{"formula": "one absorbed water molecule (undissociated or split into a hydroxyl pair) in an amorphous oxide with cation ratio In:Ga:Zn = 4:2:3", "case": "Fermi level at the conduction band minimum, against water vapour", "xc": "HSE06", "remark": "a learned potential made the glass; not checked against measurements, and a related check on crystals missed; without dispersion", "standard deviation over sites beside voids of the formation energy (charge 0, as two hydroxyls) [eV]": 0.34, "standard deviation over sites beside voids of the formation energy (charge 0, as a whole molecule) [eV]": 0.21}
{"formula": "rutile stannic oxide", "sg": "No. 136", "case": "point defect Va_Sn, charge -3, spin 1/2, about C1 symmetry, nucleus: Sn with 6 O at 1.96 to 2.11 Å, 3.84 Å from the atom with the most spin", "xc": "HSE06", "spin density integrated over the atom's Voronoi cell [electrons]": 0.000}
{"formula": "O-site F dopant in a-InGaZnO4 (3 K/ps quench)", "case": "fourfold-coordinated O site, originally 1.88 Å from Ga, 2.02 and 2.10 Å from two Zn, 2.29 Å from In", "xc": "HSE06", "remark": "a learned potential made the glass; not checked against measurements; one site in one model", "O vacancy filling energy relative to ½F2 (q = 0 empty, q = +1 filled, EF at the CBM, negative if exothermic) [eV]": -4.72, "O vacancy filling energy relative to ½F2 (q = +2 empty, q = +1 filled, EF at the CBM, negative if exothermic) [eV]": -4.35}
{"formula": "ytterbium-doped GaN, hexagonal BN-like polymorph with planarity enforced, 33.3% cation-site doping", "case": "fully relaxed, single Ga32Yb16N48 SQS", "xc": "LDA", "remark": "not checked against measurements", "total energy relative to the wurtzite structure [meV per formula unit]": 223.4}
{"formula": "gallium(III) phosphide", "case": "Va_Ga–H_i, energetically preferred configuration in each charge state", "xc": "HSE06", "remark": "it may have changed its form; not checked against measurements", "ΔEf at -2% biaxial strain in the (001) plane, lowest-energy defect orientation, q = -1, EF = E_VBM [meV]": -255}
{"formula": "OH-covered Rh(111)", "case": "slab area 1.01 × 10⁻¹⁴ cm² per cell", "xc": "optB88-vdW//rev-vdW-DF2", "average formation energy per adsorbate with respect to H2O and H2 gases, 1.0 adsorbates/nm² [eV]": -0.04, "average formation energy per adsorbate with respect to H2O and H2 gases, 4.0 adsorbates/nm² [eV]": -0.11, "average formation energy per adsorbate with respect to H2O and H2 gases, 7.9 adsorbates/nm² [eV]": -0.13, "average formation energy per adsorbate with respect to H2O and H2 gases, 11.9 adsorbates/nm² [eV]": -0.01, "average formation energy per adsorbate with respect to H2O and H2 gases, 13.9 adsorbates/nm² [eV]": 0.09, "average formation energy per adsorbate with respect to H2O and H2 gases, 15.9 adsorbates/nm² [eV]": 0.14}
{"formula": "the reaction Mo(N(CH3)2)2(NH)* → Mo(N(CH3)2)(NH)* + N(CH3)2* on Mo/N-terminated β-Mo2N(001)", "xc": "harmonic transition-state theory on RPBE//rev-vdW-DF2", "remark": "only an estimate, as no saddle converged", "base-10 logarithm of the forward reaction rate constant in s⁻¹ at 200 °C": 6.7, "base-10 logarithm of the forward reaction rate constant in s⁻¹ at 300 °C": 7.8, "base-10 logarithm of the forward reaction rate constant in s⁻¹ at 400 °C": 8.6, "log10 of the backward rate constant in site⁻¹ s⁻¹ at 300 °C and unit coverages": 5.5}
{"formula": "polar orthorhombic (Pca21) ZrO2 with Ce on 12.5% of the cation sites, with the dopants filling adjacent cation planes in turn, normal to the polar phase's c axis", "case": "stress-free, Zr28Ce4O64 cell, uniform polarization reversal through the tetragonal structure", "xc": "PBEsol", "remark": "the same calculation in r2SCAN+rVV10 missed its lab check; real films switch at far lower fields", "forward intrinsic coercive field (maximum-slope estimate from the switching path) [MV/cm]": 5.0, "intrinsic coercive field from the maximum slope of the switching path, backward [MV/cm]": 5.0}
{"formula": "Si3N4 on Si(001)", "case": "interstitial H (charge -1; 1.1 Å into the amorphous Si3N4 from the interface; nearest its centre are H at 0.0 Å, Si at 1.5 Å and Si at 2.2 Å) in a stack", "xc": "PBEsol on HSE06 geometries", "remark": "atoms' shifts narrowly missed their lab check; one small model of the interface", "N 1s ΔBE due to the defect (initial state, single atom, r = 2.5 Å from the defect centre) [eV]": -0.29, "N 1s ΔBE due to the defect (initial state, single atom, r = 2.6 Å from the defect centre) [eV]": -0.39, "Si 2p ΔBE due to the defect (initial state, single atom, r = 2.8 Å from the defect centre) [eV]": -0.25, "Si 2p ΔBE due to the defect (initial state, single atom, r = 2.9 Å from the defect centre) [eV]": -0.48, "N 1s ΔBE due to the defect (initial state, single atom, r = 3.1 Å from the defect centre) [eV]": -0.28, "Si 2p ΔBE due to the defect (initial state, single atom, r = 3.1 Å from the defect centre) [eV]": -0.41}
{"formula": "gas-phase oxidative addition Ir(EtCp) + NH3 → IrH(EtCp)(NH2)", "xc": "ωB97X-D3(BJ)", "nitrogen–hydrogen distance across the broken bond in the product [Å]": 2.34, "MBO(N···H) for the cleaved bond in the product": 0.00, "interatomic distance R(Ir-N) of the newly created bond in the product [Å]": 1.90, "Mayer bond order (MBO) of the newly formed Ir–N bond in the product": 1.21, "interatomic distance R(Ir-H) of the newly created bond in the product [Å]": 1.60, "Mayer bond order (MBO) of the newly formed Ir–H bond in the product": 0.94}
{"formula": "MoH adsorbate on Mo(110)", "xc": "optB88-vdW//rev-vdW-DF2", "remark": "the same calculation in rev-vdW-DF2 missed its lab check", "formation energy referenced to solid molybdenum and H2 gas [eV]": 0.53}
{"formula": "amorphous Si3N4 with 4.3 NH2 and 4.3 NH per nm²", "case": "HfI4 adsorbed, 1.16 nm² cell", "xc": "transition-state theory on HSE06-D3(BJ)//r2SCAN+rVV10", "remark": "not checked against measurements; includes a surface proton's move; one patch of a glass that a learned potential made; the slab has a lower form", "Arrhenius activation energy of molecular desorption at 250 °C [eV]": 2.77, "base-10 logarithm of the rate constant for desorption of the intact molecule in s⁻¹ at 150 °C": -14.6, "base-10 logarithm of the rate constant for desorption of the intact molecule in s⁻¹ at 250 °C": -8.3, "base-10 logarithm of the rate constant for desorption of the intact molecule in s⁻¹ at 350 °C": -4.0, "base-10 logarithm of the rate constant for desorption of the intact molecule in s⁻¹ at 450 °C": -0.9}
{"formula": "rutile germania", "case": "C_i diffusion, path: the lowest for long-range travel along one line, charge +4", "xc": "HSE06", "remark": "not checked against measurements", "ΔP_min, lowest principal value of the transition-state elastic dipole tensor less the orientational average of the ground-state one (P > 0 for expansion) [eV]": -12.9, "intermediate principal component of the activation elastic dipole, saddle point minus orientation-averaged ground state (positive if it expands the crystal) [eV]": 7.9, "largest principal value of the saddle-point elastic dipole tensor relative to the orientationally averaged ground-state dipole tensor (positive for lattice expansion) [eV]": 17.2}
{"formula": "AlBr adsorbate on W(110)", "xc": "optB88-vdW//rev-vdW-DF2", "remark": "the same calculation in rev-vdW-DF2 missed its lab check on binding energies", "ΔG_ads (harmonic approximation, 200 °C, 10 Pa) [eV]": -1.58, "ΔG_ads (harmonic approximation, 300 °C, 10 Pa) [eV]": -1.34, "ΔG_ads (harmonic approximation, 400 °C, 10 Pa) [eV]": -1.11}
{"formula": "gaseous WF4(NH2)⁺", "case": "singlet, cation of: amidotetrafluorotungsten", "xc": "ωB97X-D3(BJ)", "W(center)–F(ligand) distance [Å]": 1.810, "d(W–N) [Å]": 1.864, "smallest ∠(F–W–F) [degrees]": 91, "θ_max(F–W–F) [degrees]": 174, "smallest F–W–N bond angle [degrees]": 87, "θ_max(F–W–N) [degrees]": 117}
{"formula": "an isolated pair of neutral Ar and Se atoms", "case": "lowest electronic state found, spin-unrestricted", "xc": "scalar-relativistic r2SCAN", "net number of unpaired electrons at 1.8 Å": 0.00, "net number of unpaired electrons at 2 Å": 0.00, "net number of unpaired electrons at 2.2 Å": 0.00, "net number of unpaired electrons at 2.4 Å": 2, "net number of unpaired electrons at 2.6 Å": 2, "net number of unpaired electrons at 2.8 Å": 2}
{"formula": "fluorinated α-Al2O3(1-102) (8.2 nm⁻² terminal F, 8.2 nm⁻² bridging F) with adsorbed SiCl4", "case": "coverage 0.82 per nm², reacted: split into SiCl3 (on F) and Cl (on Al), 1 Si-Cl bond opened", "xc": "HSE06-D3//r2SCAN+rVV10", "remark": "not checked against measurements; the surface is metastable, as it has a lower form; other products may be lower", "reactive adsorption energy from the gas (negative if exothermic) [eV]": -1.96}
{"formula": "Gd in place of Hf at the 180° domain wall on (100) in polar orthorhombic (Pca21) HfO2", "case": "with the tetragonal pattern kept and the polar layers in register, charge -1, defect at (0.5, 0, 0.5) of the non-polar parent's cell, one defect per 51 Å² of wall", "xc": "HSE06 on r2SCAN+rVV10 geometries", "remark": "not checked against measurements; the fixed cell favours places midway through a step; uncorrected for its images' field, which can attract the wall", "Eb to the domain wall (positive if attractive) [eV]": 0.049}
{"formula": "wurtzite AlN with In on 8.33% of the cation sites", "case": "(0001) film at -2% biaxial strain, one quasi-random Al44In4N48 cell, single domain", "xc": "LDA", "remark": "not checked against measurements", "e33 [C/m²]": 1.21, "e31 [C/m²]": -0.76, "e15 [C/m²]": -0.52, "substrate-clamped piezoelectric coefficient (e31,f) [C/m²]": -1.10}
{"formula": "gas-phase dissociative electron attachment e⁻ + ZnEt(NiPr2) → ZnEt⁻ + NiPr2", "xc": "PBE0-D3(BJ)//ωB97X-D3(BJ)", "remark": "not checked against measurements", "thermochemical threshold Eth(0 K) [eV]": 2.20}
{"formula": "[Ru(OH)3(H2O)3]+ in aqueous media", "case": "spin-1 octahedral complex", "xc": "ωB97M-V/SMD//B3LYP-D4 with 12 explicit outer waters", "mean IAO-derived total charge carried by the outer-shell waters [e]": 0.36}
{"formula": "titanium diboride", "sg": "No. 191", "case": "vacancy-mediated migration of W, substitutional on the Ti site, paired with V_Ti", "xc": "RPBE on r2SCAN geometries", "remark": "not checked against measurements; may not be converged with the cell's size", "binding energy of the solute–vacancy pair (positive values mean binding) [eV]": 0.55}
{"formula": "gaseous Zr(SiH3)Cl3⁻", "case": "doublet, anion of: trichloro(silyl)zirconium", "xc": "ωB97X-D3(BJ)", "d(Zr–Si) [Å]": 2.703, "shortest Zr–Cl bond length (central atom to ligand) [Å]": 2.411, "maximum Zr–Cl distance (central atom to ligand) [Å]": 2.429, "smallest ∠(Cl–Zr–Cl) [degrees]": 108, "θ_max(Cl–Zr–Cl) [degrees]": 128, "smallest Cl–Zr–Si bond angle [degrees]": 99}
{"formula": "GaN", "sg": "P63mc", "case": "I1 stacking fault on (0001), under 3% tensile strain along the plane's normal, counting the work against that constant stress", "xc": "LDA on r2SCAN geometries", "remark": "not checked against measurements", "fault energy per unit area [mJ/m²]": 16.4}
{"formula": "cubic BAs", "sg": "F-43m", "case": "Co on B's site", "xc": "DD-RSH-CAM", "remark": "this method missed its lab check on levels", "emission FWHM at room temperature for electron capture in charge state 0 [eV]": 0.23}
{"formula": "cyclo[CH2CH2CH2CH2CH2CH2]* → cyclo[CH2CH2CH2CH2CH2CH]* + H* on N/Ti-terminated TiN(100)", "xc": "optB88-vdW//rev-vdW-DF2", "remark": "the same calculation in rev-vdW-DF2 missed its lab check", "reaction barrier measured from the adsorbed reactant [eV]": 1.55, "ETS relative to the gas-phase reactant [eV]": 0.94}
{"formula": "dissociative electron attachment to gas-phase RuH2(CO)4 producing RuH2(CO)3⁻ and CO", "xc": "r2SCAN-D4//ωB97X-D3(BJ)", "remark": "not checked against measurements", "thermochemical threshold Eth(0 K) [eV]": -0.17}
{"formula": "dissociative electron attachment to gas-phase AuCl(C2H4) producing AuCl⁻ and C2H4", "xc": "ωB97M-V//ωB97X-D3(BJ)", "remark": "not checked against measurements", "thermochemical threshold Eth(0 K) [eV]": -0.02}
{"formula": "gaseous SiCl2⁺", "case": "doublet, cation of: silicon dichloride", "xc": "ωB97X-D3(BJ)", "Hirshfeld atomic charge of Si [e]": 0.70, "Hirshfeld charge q(Cl) per atom [e]": 0.15, "integrated spin density on the Si atom (Hirshfeld partitioning)": 0.69, "integrated spin density on each Cl atom (Hirshfeld partitioning)": 0.16}
{"formula": "aqueous half-reaction [Fe(C2H3O2)(H2O)5]²⁺ + e⁻ ⇌ [Fe(C2H3O2)(H2O)5]⁺", "case": "ligand, in any protonation state: acetate", "xc": "ωB97M-V/SMD//B3LYP-D4 with no outer waters and a literature proton hydration energy", "remark": "this method missed its lab check; the method's mean absolute error on like measurements is 0.49 V", "standard electrode potential relative to the standard hydrogen electrode (SHE) [V]": 1.46}
{"formula": "polar Pca2₁ ZrO2 containing Nd on 6.25% of cation sites together with compensating O-site vacancies on 1.56% of O sites", "case": "fully relaxed, single Zr30Nd2O63 SQS", "xc": "LDA", "mean static relative permittivity at constant strain": 25.5, "static relative permittivity εr along the long axis a at constant strain": 21.5, "b-axis static k value at fixed strain": 26.9, "static dielectric tensor component ε33 at fixed strain, with 3 along the polar axis c": 28.1}
{"formula": "gas-phase dissociation InCl2(NMe3)⁺ → InCl(NMe3)⁺ + Cl", "xc": "ωB97M-V//ωB97X-D3(BJ)", "remark": "not checked against measurements", "dissociation energy at 0 K [eV]": 3.52}